Within HSE06, PbMg2Se2Te (space group No. 71) is found to have a longest distance from Mg to its first shell of neighbours of 3.058 Å.